With PBE, we obtain for the body-centered cubic gold (001) surface (5.0 Å film) a surface formation energy of 1.02 J/m^2. Experiment gives Au (Fm-3m) a mean surface energy of 1.41 J/m² (near melting point).